DFT results

At the ωB97M-V//ωB97X-D3(BJ) level, gaseous RuCl2(CO)4 (name: tetracarbonyldichlororuthenium) shows a root-mean-square radius of the orbital occupied by the excess electron in the dissociated anion of 1.8 angstrom.

At the ωB97M-V//ωB97X-D3(BJ) level, gaseous InMe3(NMe3) (name: trimethyl(trimethylamine)indium) (remark: the ion is at best metastable) shows a root-mean-square radius of the orbital occupied by the excess electron in the dissociated anion of 2.3 angstrom.